Simulation summary

Formula; Symmetry; Case; Method; Calculated E_gap [eV]; experimental value
HgBa2Ca2Pd3O8; P4/mmm; on the lattice of HgBa2Ca2Cu3O8; PBEsol; 0.0; -
tin(IV) bromide; P2_1/c, no. 14; strained +0.75% in shear between [010] and [001]; rev-vdW-DF2; 2.2; -
Y2Re4SiGeC2; Amm2; -; r2SCAN; 0.0; -
orthorhombic CaCl2; Pnnm; -2% biaxial strain in the (100) plane; HSE06; 7.1; unstrained CaCl2 (Pnnm): band gap = 10.5 eV (single crystal, XPS and quantum yield)